Calculated properties

## HfZr3Cu4 [Cm]
r²SCAN results
mean Bader basin volume (Hf): 16.5 Å³
mean Bader basin volume (Zr): 16.1 Å³
mean Bader basin volume (Cu): 18.2 Å³

## SrCaGe [P-62m]
r²SCAN results
bulk modulus: 36 GPa

## Co2Pt2GeSi [P4mm]
r²SCAN results
field gradient Vzz (Co): -3.10 ×10²¹ V/m²
field gradient's asymmetry (Co): 0.72
quadrupole coupling size (Co): 31.5 MHz
highest NQR line (Co): 6.37 MHz
field gradient Vzz (Ge): -3.35 ×10²¹ V/m²
field gradient's asymmetry (Ge): 0.00

## Cu2NiF6 [C2/m]
r2SCAN+U results
volume: 11 Å³ per atom

## BaSrRhGe [R3m]
r2SCAN+rVV10 results
bulk modulus: 25 GPa

## La2Ir3ZnP4 [P-4m2]
r²SCAN results
field gradient Vzz (La): 3.15 ×10²¹ V/m²
field gradient's asymmetry (La): 0.25
quadrupole coupling size (La): 15.7 MHz
highest NQR line (La): 3.34 MHz
field gradient Vzz (Zn): -1.14 ×10²¹ V/m²
field gradient's asymmetry (Zn): 0.00

## ordered Mg0.5Zn0.5 [Cmcm]
r²SCAN results
mean Bader basin volume (Mg): 7.1 Å³
mean Bader basin volume (Zn): 28.4 Å³

## Sr2ZnRhO5 [Cmc21]
r²SCAN results
electrons per atom (filled shells, Zn 3d): 9.9
band centre from the valence band top (filled shells, Zn 3d): -5.41 eV
electrons per atom (filled shells, Rh 4d): 7.1
band centre from the valence band top (filled shells, Rh 4d): -3.27 eV
electrons per atom (filled shells, O 2p): 5.1
band centre from the valence band top (filled shells, O 2p): -2.94 eV